Computed values

amorphous Al2O3 with 7.2 OH per nm², O atom (in CO2; bonded to C; accepting 2 H bonds from O) of reacted CO2 (turned into CHO3 (with OH from the slab, on Al)), coverage 0.90 per nm² | r2SCAN on r2SCAN+rVV10 geometries (remark: one small patch, and a learned potential made the glass; the surface is metastable, as it has a lower form; other products may be lower) | ground-state partial charge on O from Bader analysis -1.25 e | Q$_{Bader}$ of O (final state, incl. core-hole charge) -0.69 e | adsorbate Bader electron gain in the core-hole state (overstates charge transfer) 0.29
SiO$_2$(101) (α-cristobalite, single SiOH: 4.9 nm⁻²), surface O atom (bonded to Si, and to Al of the adsorbate; 0.3 Å below the adsorbate-free surface's top heavy atom) beside the adsorbed product of the step O-H* + AlEt3 → O-AlEt2* + C2H6, coverage 0.61 per nm² | r2SCAN on r2SCAN+rVV10 geometries (remark: the product may have lower forms) | ground-state partial charge on O from Bader analysis -1.63 e | Q$_{Bader}$ of O (final state, incl. core-hole charge) -0.90 e
monoclinic zirconium dioxide (space group P2$_1$/c), interstitial F atom (F$_{i}$), charge -1 | r2SCAN meta-GGA | atoms-in-molecules (AIM) charge of one oxygen atom 2.5 Å from the defect's center -1.35 e | atoms-in-molecules (AIM) charge of one oxygen atom 2.6 Å from the defect's center -1.30 e | atoms-in-molecules (AIM) charge of one oxygen atom 2.8 Å from the defect's center -1.36 e | average Bader charge of 2 Zr atoms 3.1 Å from the defect center 2.66 e | average Bader charge of 2 O atoms 3.1 Å from the defect center -1.37 e | atoms-in-molecules (AIM) charge of one zirconium atom 3.3 Å from the defect's center 2.65 e
β-phase Ga$_2$O$_3$ (010) facet with a hydroxyl layer of 5.8 terminally bound and 5.8 bridge-bonded OH per nm², surface O atom (bonded to H and Ga; accepting 2 H bonds from O, donating an H bond to O; 0.2 Å below the surface's top heavy atom; one of 6 alike) | r2SCAN on r2SCAN+rVV10 geometries | ground-state partial charge on O from Bader analysis -1.32 e | Q$_{Bader}$ of O (final state, incl. core-hole charge) -0.81 e | range of initial-state O 1s core-level shifts among like atoms (max − min) 0.20 eV
pristine (-111) facet of m-HfO$_2$, surface O atom (bonded to 2 Hf, and to Hf of the adsorbate; level with the adsorbate-free surface's top heavy atom) beside intact adsorbed HfCl4, coverage 0.76 per nm² | r2SCAN on r2SCAN+rVV10 geometries (remark: partly dissociated, with a bond stretched by over 18%) | ground-state partial charge on O from Bader analysis -1.28 e | Q$_{Bader}$ of O (final state, incl. core-hole charge) -0.78 e
InGaZnO4 (space group P2/m), Sn on In's site next to a vacancy of In, Ga and Zn ordered in rows, charge -2, on the In site with 6 O at 2.15 to 2.21 Å and the In site with 6 O at 2.17 to 2.23 Å, atom: O with 1 Zn at 1.88 Å and 2 In at 2.06 Å, 2.4 Å from the defect | r2SCAN meta-GGA | ground-state q$_{Bader}$(O) -1.26 e | Bader charge difference Δq of O (defective minus pristine crystal) 0.02 e
bare Ir(111), O atom (bonded to C) of intact adsorbed CO, coverage 0.98 per nm² | r2SCAN on r2SCAN+rVV10 geometries | ground-state partial charge on O from Bader analysis -1.12 e | Q$_{Bader}$ of O (final state, incl. core-hole charge) -0.70 e | adsorbate Bader electron gain in the core-hole state (overstates charge transfer) 0.87
pristine ruthenium (0001) substrate, O atom (bonded to C, and to 3 Ru of the surface) of intact adsorbed acetone, coverage 0.99 per nm² | r2SCAN on r2SCAN+rVV10 geometries | ground-state partial charge on O from Bader analysis -1.04 e | Q$_{Bader}$ of O (final state, incl. core-hole charge) -0.71 e | adsorbate Bader electron gain in the core-hole state (overstates charge transfer) 0.75